| Formula | Symmetry | Functional | Calculated minimum direct energy gap [eV] | Calculated band gap with SOC [eV] | Volumetric mass density [g/cm^3] | Decomposition energy ΔEd (compound minus competing phases) [meV per atom] |
|---|---|---|---|---|---|---|
| Al₂GeSe | I-42d | HSE06+D3 | 1.95 | 1.73 | 3.72 | 46 |